Q: What does r2SCAN+U give for Li3Co2(PO4)(P2O7) (P1) (element: Li)?
A: The energy above rivals once emptied of Li is 117 meV per atom.